Computed values

Within PBEsol ΔSCF on r2SCAN+rVV10 geometries, an O atom (bonded to H and C; donating an H bond to O) of intact adsorbed HCOOH on pristine am-InGaZnO4 surface (surface coverage 0.86 nm⁻²) (remark: its lab check passed, but had no case like this; one small patch, and a learned potential made the glass; at best metastable, as a reacted form is lower) is found to have an O 1s core-level binding energy (CLBE, from the surface's pre-adsorption vacuum level, aligned to one measured peak) of 539.70 eV and an O 1s core-level shift with respect to the substrate line of 3.61 eV.
Within TASK, a C dangling bond (backed by three Si) near the interface of SiO2 on the polar faces of 4H-SiC (model 2) (0.9 Å into the 4H-SiC from interface 2, the C face, (000-1), of 4H-SiC against SiO2) (remark: one site in one model; the same calculation in HSE06 failed its lab check) is found to have an Et − Ev (0/-1), 4H-SiC of 1.31 eV.
Within rev-vdW-DF2, CH4(ads) → CH3(ads) + H(ads) on Si-terminated C54-phase TiSi2(111) (remark: this method missed its lab check) is found to have an activation energy (Ea) relative to the adsorbed reactant state of 1.38 eV and a saddle-point energy with respect to the gaseous reactant of 1.25 eV.
The etch step (*Si)GeI3 → *SiI + GeI2(g) (GeI2 leaving) on Si(111), with one H on each top Si atom (1.15 nm² cell) was studied in RPBE//r2SCAN+rVV10 (remark: r2SCAN+rVV10 missed its lab check on desorption), where its ΔEr (final state: separated products) equals -0.26 eV.
(cyclopentadienyl)tris(dimethylamido)hafnium adsorbed on a full inhibitor layer of pivalic acid (bound by tBuCOOH → C5H9O2* + ½ H2; 3.8 per nm²) on bare (0001) face of ruthenium (1.57 nm² supercell) was studied in transition-state theory on r2SCAN+rVV10 (remark: not checked against measurements; with estimated vibrations), where its log10(k_des/s⁻¹) for molecular desorption at 150 °C equals 12.8.
Within TASK on r2SCAN+rVV10 geometries, 2H-WS2 (P63/mmc) with a substitutional As_S density of 7.7×10²⁰ cm⁻³ (2.08% of the S sublattice) (bulk layered structure, periodically repeated neutral impurities, r2SCAN+rVV10 lattice of the pure host, spin-orbit coupling not included) (remark: not checked against measurements) is found to have a distance of the Fermi level below the top of the valence band when as many holes are added to the undoped host's rigid bands of 0.441 eV and a g(EF) of the undoped host in the rigid-band model at equal hole concentration of 3e+21 per eV per cm³.
Within r2SCAN, S at the coincidence boundary between Ir (111) and Ti (0001) (substituting on the most compressed Ir site, one solute atom per 1.02 nm², matched at 16:13 surface cells, rotated by 13.9°, Ti strained by 2.7% and 2.7%) (remark: not checked against measurements; an idealized interface, with no sites tried inside the Ti; the interface's composition is only metastable; a lower structure may exist; a lower, rearranged form isn't counted) is found to have a solute binding energy relative to a substitutional site in bulk Ir, negative if bound of -0.42 eV.
An In atom (with a share of the trapped electrons; neighbours O at 2.11, 2.15 and 2.20 Å; nearest metal In at 2.80 Å; 2.22 Å from the defect) at an O vacancy holding one H (charge -1; as H on metal; the missing O was bonded to 2 In and 2 Ga; nearest metals Ga at 2.0 Å, In at 2.1 Å, In at 2.2 Å, Ga at 2.2 Å and In at 3.5 Å) in non-crystalline In–Ga–Zn oxide with [In]:[Ga]:[Zn] = 3:2:1 was studied in LAK ΔSCF on r2SCAN geometries (remark: not checked against measurements; a learned potential made the glass; metals trap two of the electrons, and in HSE06 such forms are almost never as stable as charge +1; without the cell's charged background, about 0.2 eV higher per unit of positive charge), where its In 3d BE shift vs. mean In BE of the defect-free film equals -0.43 eV.
Within CCSD(T)//PBE0-D3(BJ), the gas-phase reaction BCl3 + H2O → BCl2(OH) + HCl is found to have a ΔH(298 K) of reaction of -56.9 kJ/mol.
Within r2SCAN+rVV10, an individual Cu adatom on top of the second pseudomorphic Cu layer on Ir(111) (remark: this method missed its lab check on metal adatoms; the added element's arrangement is assumed) is found to have an Ead, free-atom reference (negative for exothermic adsorption) of -3.176 eV.
single Y atom on freestanding pristine monolayer PtSe2 in the 1T phase was studied in HSE06+rVV10 on r2SCAN+rVV10 geometries (remark: not checked against measurements; may not be converged), where its out-of-plane migration barrier through the layer, starting at the deepest site equals 2.36 eV.
An O vacancy holding one H (charge +1) in In-Ga-O in the amorphous phase (In:Ga at. ratio 1:2) was studied in r2SCAN (remark: not checked against measurements; a learned potential made the glass; without the cell's charged background, about 0.2 eV higher per unit of positive charge; with the core hole its sign may differ; some sites include a lasting rearrangement of the glass), where its initial-state O 1s binding energy shift (averaged over O atoms within 4 Å of the defect, relative to the same atoms in the defect-free structure, mean of 6 sites) equals 0.13 eV, its initial-state O 1s BE shift (avg. over O within 4 Å of the defect vs. same atoms without it, min. of 6 sites) equals 0.06 eV and its ΔBE(O 1s) (initial state, with defect minus without for the same atoms, mean over O at r ≤ 4 Å from the defect, max over 6 sites) equals 0.20 eV.